Calculated properties

Mg$_{4}$TeSe$_{2}$S (Pmn2$_{1}$) by HSE06 → net spin moment 0.00 μ_B/atom
Ta$_{4}$C$_{2}$N (R$\bar{3}$m), dilute Yb dopant by r2SCAN → ytterbium heat of solution -1.95 eV, enthalpy of solution of Yb at saturation -0.52 eV, ΔV per Yb atom 3.2 Å^3
Sc$_{2}$Ge$_{2}$O$_{7}$ (scandium pyrogermanate) (Fd$\bar{3}$m) by DD-RSH-CAM with spin-orbit coupling → computed DD-RSH-CAM minimum direct gap minus fundamental gap 0.12 eV
K$_{3}$Mo$_{2}$Cl$_{9}$ (potassium nonachlorodimolybdate(III)) (P6$_{3}$/m), (21$\bar{3}$0) surface plane by r2SCAN+U+rVV10 → surface formation energy 0.20 J/m^2
CoW3(PO4)6 (R3) by r2SCAN+U (remark: the magnetic order is undecided) → maximum on-site magnetic moment 2.65 μB, net magnetization 0.03 T, energy gain of the FM state over the most stable alternative spin configuration -2 meV per magnetic atom
Cd4TeSe3 (Pmm2), Bi on Te's site by the study of a defect (r2SCAN+rVV10, against HSE06's band edges, with one trapped carrier's self-interaction removed) → E$_{f}$(defect) at E$_{F}$ = (E$_{V}$ + E$_{C}$)/2 for the most favorable chemical potentials 1.01 eV
Zn$_{2}$CaAs$_{2}$ (10$\bar{1}$2) surface (P$\bar{3}$m1) by r2SCAN → surface formation energy 0.67 J/m^2
KInO (C2/m) by optB86b-vdW → net spin moment 0.00 μ_B/atom
LiAg3Au3 (Cmmm), (171) surface by r2SCAN → surface formation energy 0.88 J/m^2
trirutile-type nickel tantalate by r2SCAN+U → theoretical density 8.41 g/cm^3, energy relative to the most stable decomposition products -35 meV atom⁻¹
Th$_{2}$CN (10$\bar{1}$4) surface (R$\bar{3}$m) by r2SCAN+rVV10 → work function 1.90 eV
LiGeSbSe$_{3}$ (P2$_{1}$) by HSE06 → computed smallest direct gap 0.71 eV, computed band gap with SOC 0.64 eV